DFT results

| formula | system | functional | remark | result |
|---|---|---|---|---|
| non-crystalline In-Ga oxide of metal composition In:Ga = 3:1 | In atom (bonded to 6 O; 3.59 Å from the defect) at an O vacancy holding one H (charge -1; as H on metal; the missing O was bonded to 4 In; nearest metals Ga at 1.6 Å, In at 2.2 Å, In at 2.3 Å, In at 2.6 Å and In at 3.7 Å) | LAK on r2SCAN geometries | such values missed their lab check, which had only other elements; a learned potential made the glass; it may ionize in a larger cell; metals trap two of the electrons, and in HSE06 such forms are almost never as stable as charge +1 | quadrupole coupling C_Q of ¹¹⁵In 267 MHz |
| non-crystalline In–Ga–Zn oxide with [In]:[Ga]:[Zn] = 4:1:1 | In atom (bonded to 5 O; to 6 O without the defect; 3.97 Å from the defect) (the lower in coupling of 2 such) at an O vacancy (charge +2; the missing O was bonded to 2 In and 2 Ga; nearest metals Ga at 2.2 Å, In at 2.3 Å, In at 2.5 Å, Ga at 2.8 Å and Zn at 3.3 Å) | r2SCAN | such values missed their lab check, which had only other elements; a learned potential made the glass; includes a lasting rearrangement of the glass | quadrupole coupling C_Q of ¹¹⁵In -239 MHz; field-gradient asymmetry η 0.77 |
| non-crystalline In–Ga–Zn oxide with [In]:[Ga]:[Zn] = 10:1:1 | In atom (bonded to 5 O and 1 H; to 5 O without the defect; 2.17 Å from the defect) at an O vacancy holding one H (charge +1; as H on metal; the missing O was bonded to 4 In; nearest metals In at 2.2 Å, In at 2.2 Å, In at 2.3 Å, In at 2.3 Å and In at 3.4 Å) | HSE06 on r2SCAN geometries | such values missed their lab check, which had only other elements; a learned potential made the glass | quadrupole coupling C_Q of ¹¹⁵In 245 MHz |
| amorphous InGaZnO4 | In atom (bonded to 6 O; 3.91 Å from the defect) at interstitial H (charge +1; as a hydroxyl; nearest metals Zn at 2.4 Å, Zn at 2.5 Å, Zn at 2.6 Å, In at 2.7 Å and Zn at 2.9 Å) | HSE06 on r2SCAN geometries | such values missed their lab check, which had only other elements; a learned potential made the glass; includes a lasting rearrangement of the glass | quadrupole coupling C_Q of ¹¹⁵In -179 MHz |
| non-crystalline In–Ga–Zn oxide with [In]:[Ga]:[Zn] = 3:1:1 | In atom (neighbours O at 2.09, 2.12, 2.19, 2.21, 2.26 and 2.31 Å; nearest metal In at 3.16 Å; 2.73 Å from the defect) at interstitial H (charge +1; as a hydroxyl; nearest metals In at 2.5 Å, Ga at 2.6 Å, In at 2.7 Å, In at 2.7 Å and In at 2.8 Å) | HSE06 on r2SCAN geometries | such values missed their lab check, which had only other elements; a learned potential made the glass | quadrupole coupling C_Q of ¹¹⁵In 196 MHz; field-gradient asymmetry η 0.66 |
| non-crystalline In–Ga–Zn oxide with [In]:[Ga]:[Zn] = 2:1:2 | In atom (bonded to 5 O; 3.43 Å from the defect) at an O vacancy holding two H (charge 0; as two H on metals; the missing O was bonded to 2 In, 1 Ga and 1 Zn; nearest metals Zn at 1.9 Å, In at 2.2 Å, Ga at 2.3 Å, In at 2.6 Å and Zn at 3.1 Å) | LAK on r2SCAN geometries | such values missed their lab check, which had only other elements; a learned potential made the glass; includes a lasting rearrangement of the glass | quadrupole coupling C_Q of ¹¹⁵In 301 MHz |
| amorphous In2O3 | In atom (bonded to 6 O at 2.06 to 2.40 Å), defect-free, quenched sample 2 | r2SCAN | such values missed their lab check, which had only other elements; a learned potential made the glass | quadrupole coupling C_Q of ¹¹⁵In -98 MHz; field-gradient asymmetry η 0.29 |
| non-crystalline In–Ga–Zn oxide with [In]:[Ga]:[Zn] = 1:1:2 | In atom (with a share of the trapped electrons; neighbours O at 2.13, 2.16, 2.22 and 2.28 Å; nearest metal In at 2.94 Å; 2.8 Å from the defect) at interstitial H (charge -1; as a hydroxyl; nearest metals Zn at 2.3 Å, In at 2.5 Å, In at 2.8 Å, Zn at 2.8 Å and Ga at 3.1 Å) | r2SCAN | such values missed their lab check, which had only other elements; a learned potential made the glass; it may ionize in a larger cell; metals trap two of the electrons, and in HSE06 such forms are almost never as stable as charge +1; includes a lasting rearrangement of the glass | quadrupole coupling C_Q of ¹¹⁵In 161 MHz; field-gradient asymmetry η 0.13 |
| non-crystalline In-Zn oxide of metal composition In:Zn = 2:1 | In atom (bonded to 5 O; to 6 O without the defect; 2.10 Å from the defect) at an O vacancy holding one H (charge -1; as H on metal; the missing O was bonded to 3 In; nearest metals In at 1.5 Å, In at 2.1 Å, In at 2.4 Å, Zn at 2.4 Å and In at 3.6 Å) | HSE06 on r2SCAN geometries | such values missed their lab check, which had only other elements; a learned potential made the glass; it may ionize in a larger cell; metals trap two of the electrons, and in HSE06 such forms are almost never as stable as charge +1; includes a lasting rearrangement of the glass | quadrupole coupling C_Q of ¹¹⁵In -287 MHz |
| amorphous In-Ga-Zn oxide (In:Ga:Zn = 2:1:1) | In atom (bonded to 5 O at 2.04 to 2.45 Å), defect-free, quenched sample 3 | r2SCAN with semicore states | such values missed their lab check, which had only other elements; a learned potential made the glass; the sign means little, as η is near 1 | quadrupole coupling C_Q of ¹¹⁵In -217 MHz |
| amorphous In-Ga-Zn oxide (In:Ga:Zn = 3:1:2) | In atom (bonded to 5 O at 2.03 to 2.40 Å), defect-free, quenched sample 1 | HSE06 on r2SCAN geometries | such values missed their lab check, which had only other elements; a learned potential made the glass | quadrupole coupling C_Q of ¹¹⁵In -380 MHz |